Task: estimate the r²SCAN result for AuSn$_{5}$Ge in Pm, no. 6.
Answer: cell volume per atom 30 Å³/atom

Q: What does r²SCAN give for Li$_{2}$V$_{3}$AlC$_{28}$S$_{8}$ in R$\bar{3}$, no. 148?
A: The compression modulus is 92 GPa.

Task: estimate the r²SCAN+rVV10 result for Cr$_{4}$Sb$_{2}$P$_{3}$ in P$\bar{1}$, no. 2.
Answer: formation energy -0.4 eV/atom

Task: estimate the HSE06 result for Ruddlesden–Popper Sr$_{3}$V$_{2}$O$_{7}$.
Answer: cell volume per atom 12 Å³/atom

Q: What does r²SCAN give for K$_{4}$LiSn$_{2}$N$_{3}$ in P2$_{1}$2$_{1}$2$_{1}$, no. 19?
A: The maximum local moment m$_{max}$ is 0.27 Bohr magnetons, the saturation magnetic polarisation J$_{s}$ is 0.00 T and the magnetic energy difference ΔE = E$_{other}$ − E$_{FM}$ (lowest-energy other order) is -4 meV per magnetic atom.

Q: What does r²SCAN give for YAuRu$_{2}$O$_{6}$ in P$\bar{3}$, no. 147?
A: The formation energy is -1.6 eV/atom.

Q: What does HSE06 give for tetragonal tungsten bronze K$_{2}$TbNb$_{5}$O$_{15}$ (remark: 4f levels left out)?
A: The calculated lowest direct bandgap is 3.71 eV.

Q: What does r²SCAN give for La$_{2}$YRuO$_{6}$ in P2$_{1}$/c, no. 14?
A: The compression modulus is 169 GPa.

Q: What does r²SCAN+rVV10 give for Bi$_{2}$AlO$_{5}$ in P1, no. 1?
A: The cell volume per atom is 13 Å³/atom.

Task: estimate the r²SCAN+U result for SrLa$_{2}$MnO$_{6}$ in P2$_{1}$/c, no. 14.
Answer: formation energy -3.1 eV/atom

Q: What does r²SCAN+rVV10 give for zirconium dinitrate oxide in P2$_{1}$/m, no. 11?
A: The cell volume per atom is 13 Å³/atom.

Q: What does r²SCAN+U give for CuMoF$_{5}$ in P$\bar{1}$, no. 2?
A: The maximum local moment m$_{max}$ is 1.69 Bohr magnetons and the saturation magnetic polarisation J$_{s}$ is 0.00 T.

Q: What does r²SCAN give for calcium zirconium selenide in Pnma, no. 62?
A: The formation energy is -1.8 eV/atom.

Task: estimate the r²SCAN+U+rVV10 result for MnFe$_{4}$In$_{5}$O$_{15}$ in Cmcm, no. 63.
Answer: D$_{calc}$ 6.20 g cm⁻³ and energy above the lowest-energy combination of other phases 9 meV/atom

Task: estimate the r²SCAN result for Mg$_{2}$NbN$_{3}$ in C2/c, no. 15.
Answer: formation energy -1.2 eV/atom

Task: estimate the r²SCAN+U result for monoclinic wolframite-type cupric tungstate in P2/c, no. 13.
Answer: formation energy -1.7 eV/atom
Experiment gives CuWO4 (P-1) a formation enthalpy of -1105 kJ/mol (298 K).

Q: What does r²SCAN+U give for CsFeMoO$_{5}$ in Pnma, no. 62?
A: The maximum local moment m$_{max}$ is 3.65 Bohr magnetons, the saturation magnetic polarisation J$_{s}$ is 0.00 T and the magnetic energy difference ΔE = E$_{other}$ − E$_{FM}$ (lowest-energy other order) is -244 meV per magnetic atom.

Q: What does r²SCAN give for PdSc$_{2}$O$_{4}$ in P4/ncc, no. 130?
A: The net magnetic moment μ is 0.0 μB/atom.

Task: estimate the PBEsol result for ThCoSn in P-62m.
Answer: cell volume per atom 20 Å³/atom

Task: estimate the r²SCAN result for Cu2AuGe in Pmma.
Answer: D$_{calc}$ 10.40 g cm⁻³, energy above the lowest-energy combination of other phases 32 meV/atom and electronic density of states at the Fermi level N(E$_{F}$) 0.24 per eV per atom

Q: What does r²SCAN give for Sr3Y2Ge3O12 in Ia-3d?
A: The cell volume per atom is 14 Å³/atom.

Q: What does r²SCAN+rVV10 give for Si$_{3}$As$_{2}$Se$_{3}$ in P2/c, no. 13?
A: The D$_{calc}$ is 3.95 g cm⁻³, the energy above the lowest-energy combination of other phases is 65 meV/atom and the cohesion energy is 3.85 eV/atom.

Task: estimate the r²SCAN result for MgTiWO$_{6}$ in P3, no. 143.
Answer: calculated lowest direct bandgap 3.23 eV

Q: What does r²SCAN+rVV10 give for NaCu$_{2}$Se$_{2}$ in I4/mmm, no. 139?
A: The D$_{calc}$ is 5.37 g cm⁻³, the energy above the lowest-energy combination of other phases is 24 meV/atom, the cohesion energy is 3.49 eV/atom and the electronic density of states at the Fermi level N(E$_{F}$) is 0.47 per eV per atom.

Q: What does r²SCAN+U give for orthorhombic perovskite sodium trifluoromanganate?
A: The maximum local moment m$_{max}$ is 4.25 Bohr magnetons, the saturation magnetic polarisation J$_{s}$ is 0.00 T and the magnetic energy difference ΔE = E$_{other}$ − E$_{FM}$ (lowest-energy other order) is -22 meV per magnetic atom.

Task: estimate the PBEsol+DMFT at 600 K with a fixed double counting, paramagnetic result for LaFe$_{4}$Al$_{8}$ in I4/mmm, no. 139 (double counting: fixed, kelvin: 600).
Answer: DMFT bandgap E$_{g}$ in the PM phase 0.0 eV, m*/m$_{DFT}$ from DMFT 3.00, Sommerfeld coefficient γ per formula unit from DMFT 128.4 mJ/(mol K²), DMFT persistent local moment 1.20 Bohr magnetons and DMFT local moment μ$_{loc}$ (instantaneous) 2.03 Bohr magnetons

Task: estimate the r²SCAN result for Ti$_{2}$Zn$_{3}$Si in C2/m, no. 12.
Answer: D$_{calc}$ 5.85 g cm⁻³, energy above the lowest-energy combination of other phases 162 meV/atom, cohesion energy 3.34 eV/atom and electronic density of states at the Fermi level N(E$_{F}$) 0.37 per eV per atom

Task: estimate the r²SCAN+U result for NiGeWO$_{6}$ in P321, no. 150.
Answer: calculated lowest direct bandgap 2.37 eV

Task: estimate the r²SCAN+U result for MnTi$_{2}$O$_{4}$ in P4$_{1}$, no. 76.
Answer: maximum local moment m$_{max}$ 4.02 Bohr magnetons, saturation magnetic polarisation J$_{s}$ 0.43 T and magnetic energy difference ΔE = E$_{other}$ − E$_{FM}$ (lowest-energy other order) -23 meV per magnetic atom

Q: What does r²SCAN give for the (111) face of Ba$_{2}$(C$_{2}$O$_{4}$)(O$_{2}$) in C2/m, no. 12?
A: The surface energy is 0.2 J/m².

Task: estimate the r²SCAN result for TbCr$_{3}$Te$_{3}$ in P$\bar{3}$m1, no. 164.
Answer: D$_{calc}$ 6.61 g cm⁻³, energy above the lowest-energy combination of other phases 416 meV/atom and electronic density of states at the Fermi level N(E$_{F}$) 0.46 per eV per atom

Task: estimate the r²SCAN result for Ti2Mn2FeAl in Cmcm.
Answer: compression modulus 96 GPa